First-principles data

## bare, unpassivated (001) surface of the monoclinic polymorph of HfO2, surface Hf atom (bonded to 6 O, and to F of the adsorbate; 1.0 Å below the adsorbate-free surface's top heavy atom) beside reacted SiF4 (split into F3Si (on Hf and O) and F (on Hf)), 0.95 nm⁻² coverage
r²SCAN+rVV10 results
remark: the surface is metastable, as it has a lower form; other products may be lower
shortest bond length Hf-O: 2.01 Å
longest bond length Hf-O: 2.63 Å
bond length Hf-F (to the adsorbate): 2.23 Å